Simulation summary

Formula, Symmetry, System, Method, Result
Ru, P6₃/mmc, "pair of substitutional copper (replacing ruthenium) and interstitial nitrogen atoms, separated by 3.32 Å, 3 host atoms adjacent to both, 6 Ru around N, 96-site supercell", r2SCAN meta-GGA, change in total relaxation volume on association of the two defects -0.2 Å^3; maximum displacement d_max of the host atoms 0.13 Å; net Bader charge of copper 0.06 e; closest Cu-Ru contact 2.63 Å; displacement of Cu from the ideal lattice site 0.04 Å; net Bader charge of nitrogen -1.09 e
Ir, Fm-3m, "pair of substitutional manganese (replacing iridium) and interstitial carbon atoms, separated by 2.05 Å, 4 host atoms adjacent to both, 5 Ir around C, 108-site supercell", r2SCAN meta-GGA, change in total relaxation volume on association of the two defects -0.7 Å^3; maximum displacement d_max of the host atoms 0.10 Å; net Bader charge of manganese 1.01 e; closest Mn-Ir contact 2.65 Å; displacement of Mn from the ideal lattice site 0.11 Å; net Bader charge of carbon -0.71 e